Computed values

Compound  System  Functional  Remark  Length of the Cu–H bond [Å]  Minimum Cu–Cu bond length [Å]  Cu-Cu bond length (max) [Å]
clean Cu(110)  surface Cu atom (bonded to H and 7 Cu; level with the adsorbate-free surface's top heavy atom; one of 2 alike) beside the adsorbed product of the step H2O → OH* + H* (H2O dissociates at a bond to H), at a coverage of 0.93/nm²  r2SCAN+rVV10  the product may have lower forms  1.64  2.46  2.54